compound  symmetry  system  method  remark  result
NbSi6V2  C222, No. 21  -  HISS  -  N(E) within ~0.2 eV of EF 0.300 states/eV per atom
CHfNTi  R3m, No. 160  -  hybrid DFT (HSE06)  -  N(E) within ~0.2 eV of EF 0.231 states/eV per atom; avg. Fermi velocity vF 8.286 10⁵ m/s
Al2PtRh  P4/mmm, No. 123  -  DFT (LDA)  -  N(E) within ~0.2 eV of EF 0.263 states/eV per atom; avg. Fermi velocity vF 8.565 10⁵ m/s
VSn2S6  R-3  -  r2SCAN+D3(BJ)  -  N(E) within ~0.2 eV of EF 0.361 states/eV per atom
GaMgNiRu  Pmmm, No. 47  -  hybrid DFT (HSE06)  -  N(E) within ~0.2 eV of EF 0.265 states/eV per atom; avg. Fermi velocity vF 7.277 10⁵ m/s; arithmetic mean of the Voigt and Reuss shear moduli 90.59 GPa; polycrystalline Young's modulus (Hill) 228.2 GPa; Poisson's ratio from the Hill-averaged bulk and shear moduli 0.260; longitudinal acoustic velocity (polycrystalline average) 5.936 km s⁻¹
Al2Co3Ge2  Immm, No. 71  -  DFT-PBEsol  -  N(E) within ~0.2 eV of EF 0.473 states/eV per atom; arithmetic mean of the Voigt and Reuss shear moduli 91.31 GPa; polycrystalline Young's modulus (Hill) 231.5 GPa; Poisson's ratio from the Hill-averaged bulk and shear moduli 0.268; longitudinal acoustic velocity (polycrystalline average) 6.389 km s⁻¹; polycrystalline shear wave velocity 3.598 km s⁻¹
Pt5Pd  Cmmm  -  SCAN+rVV10  -  N(E) within ~0.2 eV of EF 1.664 states/eV per atom
Cu4LaZn  F-43m, No. 216  at the lattice parameters of LaAuCu4  hybrid DFT (HSE06)  -  N(E) within ~0.2 eV of EF 0.389 states/eV per atom
Zr2WC2  R3m  -  rVV10  -  N(E) within ~0.2 eV of EF 0.381 states/eV per atom
rhombohedral antimony  R-3m, No. 166  -  PBEsol+SOC  doubtful: the k-mesh, or the interpolation on it, may be too coarse  N(E) within ~0.2 eV of EF 0.069 states/eV per atom
InLuMg2Y2  P-3m1, No. 164  +1.5% biaxial strain parallel to (0001)  PBEsol+SOC  -  N(E) within ~0.2 eV of EF 0.857 states/eV per atom
ScTiFe4  F-43m  -  AM05  doubtful  N(E) within ~0.2 eV of EF 0.895 states/eV per atom; spin polarization P close to the Fermi level 11.69 %; maximum site-projected spin moment 1.650 μ_B
Ti3Te2  I4/mmm  -  optPBE-vdW  -  N(E) within ~0.2 eV of EF 0.904 states/eV per atom; arithmetic mean of the Voigt and Reuss shear moduli 27.01 GPa; polycrystalline Young's modulus (Hill) 66.76 GPa; elastic tensor component C11 136.6 GPa; elastic tensor component C12 57.95 GPa; elastic tensor component C13 9.30 GPa
CdLa3O  Pm-3m, No. 221  +1% axial strain in the [110] direction  DFT-PBEsol  doubtful  N(E) within ~0.2 eV of EF 0.667 states/eV per atom
HfSe3TeZr  P3m1, No. 156  -  MVS  -  N(E) within ~0.2 eV of EF 0.089 states/eV per atom
AsBaHHg  P4/nmm, No. 129  -0.5% biaxial strain parallel to (001)  MGGAC  -  N(E) within ~0.2 eV of EF 0.053 states/eV per atom
C2Ta2TiW  Pm, No. 6  -  v2-sregTM  -  N(E) within ~0.2 eV of EF 0.282 states/eV per atom
Hf2Mo  I4/mmm  -  r2SCAN+rVV10  -  N(E) within ~0.2 eV of EF 1.257 states/eV per atom; avg. Fermi velocity vF 3.635 10⁵ m/s
VTi2SiC4  P3m1  -  TM  doubtful: the cell isn't fully relaxed  N(E) within ~0.2 eV of EF 0.404 states/eV per atom
Cl6MgW  R-3, No. 148  -  r2SCAN+SOC  -  N(E) within ~0.2 eV of EF 1.030 states/eV per atom
AgLa2Rh2  P2/m, No. 10  (001) biaxial strain, ε∥ = +2.4%, ε⊥ = 0  hybrid DFT (HSE06)  -  N(E) within ~0.2 eV of EF 0.456 states/eV per atom
Al2IrPt2  P-3m1, No. 164  at a pressure of 10 GPa  r2SCAN+rVV10  -  N(E) within ~0.2 eV of EF 0.215 states/eV per atom
AlMo  Cm, No. 8  -  AM05  -  N(E) within ~0.2 eV of EF 0.702 states/eV per atom
GaMn  Pm-3m, No. 221  -  r2SCAN+SOC  -  N(E) within ~0.2 eV of EF 0.584 states/eV per atom; maximum site-projected spin moment 3.494 μ_B; maximum absolute local orbital moment 0.011 μ_B